α-cristobalite SiO2(101) slab with single (Q3) silanols at a coverage of 4.9 nm⁻², C atom (in a molecule with no bond to the surface; bonded to 3 H and C; one of 8 alike) of intact adsorbed Hf(NEt2)4, coverage 0.61 per nm² by PBEsol ΔSCF on r²SCAN+rVV10 geometries (remark: its lab check passed, but had no case like this; at best metastable, as a reacted form is lower) → BE(C 1s) relative to E_vac of the surface prior to adsorption (single-line experimental calibration) 290.21 eV
bare Co(0001) slab, C atom (in C2H5; bonded to 3 H and C, and to Co of the surface) of reacted AlEt3 (split into C4H10Al (on Co) and C2H5 (on Co)), coverage 1.19 per nm² by PBEsol ΔSCF on r²SCAN+rVV10 geometries (remark: its lab check passed, but had no case like this; other products may be lower) → Fermi-referenced C 1s XPS binding energy calibrated to a single measured peak 284.71 eV
bare W(110) slab, C atom (in C8H13Pt; bonded to H, 2 C and Pt) of reacted Pt(MeCp)Me3 (split into C8H13Pt (on W) and CH3 (on W)), coverage 0.88 per nm² by r²SCAN ΔSCF on r²SCAN+rVV10 geometries (remark: its lab check passed, but had no case like this; other products may be lower) → Fermi-referenced C 1s XPS binding energy calibrated to a single measured peak 284.37 eV
Si(100)-p(2×2) (clean, buckled dimers), C atom (bonded to 3 H and Al; one of 2 alike) of intact adsorbed AlMe2Cl, coverage 0.85 per nm² by PBEsol ΔSCF on r²SCAN+rVV10 geometries (remark: its lab check passed, but had no case like this; partly dissociated, with a bond stretched by over 18%; at best metastable, as a reacted form is lower) → BE(C 1s) relative to E_vac of the surface prior to adsorption (single-line experimental calibration) 288.31 eV
clean (10-10)-oriented AlN surface, C atom (bonded to 2 C and O) of intact adsorbed acetylacetone (enol), coverage 1.08 per nm² by PBEsol ΔSCF on r²SCAN+rVV10 geometries (remark: its lab check passed, but had no case like this; at best metastable, as a reacted form is lower) → BE(C 1s) relative to E_vac of the surface prior to adsorption (single-line experimental calibration) 291.01 eV
hydroxyl-terminated α-Al2O3(0001) at a bridging OH coverage of 15.3 nm⁻², C atom (in C2H5Al; bonded to 2 H, C and Al) of the adsorbed product of the step O-H* + O-AlEt2* → (O)2AlEt* + C2H6 (earlier: AlEt3 monomer binds at O-H and loses Et as C2H6), coverage 0.73 per nm² by r²SCAN ΔSCF on r²SCAN+rVV10 geometries (remark: its lab check passed, but had no case like this; the product may have lower forms) → BE(C 1s) relative to E_vac of the surface prior to adsorption (single-line experimental calibration) 288.11 eV
bare Rh(111), C atom (in C4H4S; bonded to H and C, and to 2 Rh of the surface) of reacted thiophene (rearranged), coverage 1.01 per nm² by PBEsol ΔSCF on r²SCAN+rVV10 geometries (remark: its lab check passed, but had no case like this; other products may be lower) → Fermi-referenced C 1s XPS binding energy calibrated to a single measured peak 283.71 eV
clean (110)-oriented NiAl surface, C atom (in C4H10Ga; bonded to 3 H and C; one of 2 alike) of reacted GaEt3 (split into C4H10Ga (on Al and Ni) and C2H5 (on Al and Ni)), coverage 1.08 per nm² by RPBE ΔSCF on r²SCAN+rVV10 geometries (remark: its lab check passed, but had no case like this; other products may be lower) → Fermi-referenced C 1s XPS binding energy calibrated to a single measured peak 284.59 eV
(0001) surface of ruthenium with every fcc hollow occupied by one hydrogen atom, C atom (in C7H20NSi, which has no bond to the surface; bonded to 2 H, C and N; one of 2 alike) of reacted SiMe3(NEt2) (turned into C7H20NSi (with H from the slab, with no bond to the surface)), coverage 0.99 per nm² by PBEsol ΔSCF on r²SCAN+rVV10 geometries (remark: its lab check passed, but had no case like this; other products may be lower; the hole is probably overscreened in this small cell) → Fermi-referenced C 1s XPS binding energy calibrated to a single measured peak 286.79 eV
clean NiSi(010) surface (indexed in Pnma with b as the shortest axis), C atom (bonded to O and 2 C, and to Si of the surface) of intact adsorbed hexafluoroacetylacetone (enol), coverage 0.89 per nm² by RPBE ΔSCF on r²SCAN+rVV10 geometries (remark: its lab check passed, but had no case like this; the thin slab distorts; the surface is metastable, as it has a lower form) → Fermi-referenced C 1s XPS binding energy calibrated to a single measured peak 286.44 eV
Mo(110) slab with a p(2×1) array of O adatoms in threefold-coordinated hollows (½ monolayer), C atom (bonded to 3 H and C; one of 2 alike) of intact adsorbed ZnEt2, coverage 0.89 per nm² by RPBE ΔSCF on r²SCAN+rVV10 geometries (remark: its lab check passed, but had no case like this; at best metastable, as a reacted form is lower) → Fermi-referenced C 1s XPS binding energy calibrated to a single measured peak 283.90 eV
gaseous trimethoxy(propyl)silane (Si(nPr)(OMe)3), C atom (bonded to 3 H and C), isolated molecule by RPBE ΔSCF on r²SCAN+rVV10 geometries → binding energy Eb of the carbon 1s level with respect to the vacuum level on a scale anchored to one measured peak 290.38 eV, C 1s chemical shift referenced to the carbon atom bonded to 4 H in the free CH4 molecule -0.46 eV
monoclinic ZrO2(-111) hydroxylated to 4.5 bridged OH groups/nm², C atom (bonded to 2 H, C and S) of intact adsorbed EtSH, coverage 0.75 per nm² by PBEsol ΔSCF on r²SCAN+rVV10 geometries (remark: its lab check passed, but had no case like this; at best metastable, as a reacted form is lower) → BE(C 1s) relative to E_vac of the surface prior to adsorption (single-line experimental calibration) 290.38 eV
(2×2) phase of fcc-site O on Ir(111) at 1/4 ML coverage, C atom (bonded to 2 H, C and S) of intact adsorbed EtSH, coverage 0.98 per nm² by r²SCAN ΔSCF on r²SCAN+rVV10 geometries (remark: its lab check passed, but had no case like this) → Fermi-referenced C 1s XPS binding energy calibrated to a single measured peak 284.80 eV
bare (-111) surface of monoclinic HfO2, C atom (in C3H9Si; bonded to 3 H and Si; one of 3 alike) of the adsorbed product of the step SiMe3(NMe2) → SiMe3* + NMe2*, coverage 0.76 per nm² by r²SCAN ΔSCF on r²SCAN+rVV10 geometries (remark: its lab check passed, but had no case like this; the product may have lower forms) → BE(C 1s) relative to E_vac of the surface prior to adsorption (single-line experimental calibration) 289.48 eV
Si0.5Ge0.5(100)-(2×1) with the dangling bond of every dimer atom saturated by one H, C atom (in CH3In; bonded to 3 H and In) of reacted InMe3 (split into CH3In (on Ge) and 2 × CH3 (on Si)), coverage 0.82 per nm² by PBEsol ΔSCF on r²SCAN+rVV10 geometries (remark: its lab check passed, but had no case like this; one random arrangement of the alloy; other products may be lower) → BE(C 1s) relative to E_vac of the surface prior to adsorption (single-line experimental calibration) 288.38 eV